{"formula": "trigonal MoCrN2", "sg": "P3m1", "xc": "SevenNet-0 (machine-learned potential)", "min. optical phonon freq. at Γ (imag. as negative) [cm⁻¹]": 50.41}